Al2Si2O7 (space group P2_1/c) by MACE-MPA-0 (machine-learned potential) (remark: without LO-TO splitting) => ω_max(Γ) 1174 cm-1
HgCdSeTe (space group P-4m2) by Stillinger-Weber (force field) (remark: without LO-TO splitting) => ω_max(Γ) 237 cm-1
Y2S2Te (space group P-3m1) by PET-OMat-S (machine-learned potential) (remark: without LO-TO splitting) => ω_max(Γ) 278 cm-1
Sr2AuSbO6 (space group C2/m) by PBEsol (remark: without LO-TO splitting) => ω_max(Γ) 713 cm-1
Hf2CoRh (space group P4/mmm) by PBEsol (remark: without LO-TO splitting) => ω_max(Γ) 172 cm-1
Au2AgSb (space group P4/mmm) by PBEsol (remark: without LO-TO splitting) => ω_max(Γ) 148 cm-1
Sc2PbSb (space group Cmcm) by HSE06 (remark: without LO-TO splitting) => ω_max(Γ) 227 cm-1
PdCu2Ag (space group P4/mmm) by EAM (force field) (remark: without LO-TO splitting) => ω_max(Γ) 225 cm-1
monoclinic MgWO4, uniaxial strain ε = -0.75% along [100] by PBEsol (remark: without LO-TO splitting) => ω_max(Γ) 905 cm-1; vs experimental value: unstrained MgWO4 (wolframite, P2/c): highest zone-centre phonon 916.8 cm⁻¹ (298 K, highest Raman-active mode, Ag; infrared modes not listed, Raman spectroscopy)
ZnZr4In5 (space group P4/mmm) by PET-OMAD-S (machine-learned potential) (remark: without LO-TO splitting) => ω_max(Γ) 191 cm-1
In4GaYN6 (space group P3) by GFN1-xTB (tight binding) (remark: without LO-TO splitting) => ω_max(Γ) 612 cm-1
Ru3Ge (space group P6_3/mmc) by HSE06 (remark: without LO-TO splitting) => ω_max(Γ) 268 cm-1
L12 PtCu3 by EAM (force field) (remark: without LO-TO splitting) => ω_max(Γ) 272 cm-1
Na2ZnSiS4 (space group Pc) by PET-MAD-S 1.6 (machine-learned potential) (remark: without LO-TO splitting) => ω_max(Γ) 543 cm-1
YAlO2S (space group P4mm) by PBEsol (remark: without LO-TO splitting) => ω_max(Γ) 633 cm-1
NbZn2Al (space group P4/mmm) by PET-MAD-S 1.6 (machine-learned potential) (remark: without LO-TO splitting) => ω_max(Γ) 344 cm-1
MoPd6Au2 (space group C2/m) by MACE-MPA-0 (machine-learned potential) (remark: without LO-TO splitting) => ω_max(Γ) 176 cm-1
Ag2Ge4O9 (space group Pca2_1) by SevenNet-0 (machine-learned potential) (remark: without LO-TO splitting) => ω_max(Γ) 806 cm-1
VRuIrSi3 (space group Pmm2) by MACE-MPA-0 (machine-learned potential) (remark: without LO-TO splitting) => ω_max(Γ) 327 cm-1
NpAl3 (space group Pm-3m), uniaxial strain ε = +3% along [110] by SevenNet-0 (machine-learned potential) (remark: not the ground state; without LO-TO splitting) => ω_max(Γ) 223 cm-1
Li2SrSe2 (space group P-3m1) by MACE-MPA-0+D3(BJ) (machine-learned potential) (remark: without LO-TO splitting) => ω_max(Γ) 374 cm-1
Hf3SnC2 (space group P63/mmc) by PET-MAD-S 1.6 (machine-learned potential) (remark: without LO-TO splitting) => ω_max(Γ) 585 cm-1
Fr2KScCl6 (space group Fm-3m) by PBEsol (remark: without LO-TO splitting) => ω_max(Γ) 300 cm-1
CaMnAlIn2 (space group P4/mmm) by PBEsol (remark: not the ground state; doubtful; without LO-TO splitting) => ω_max(Γ) 459 cm-1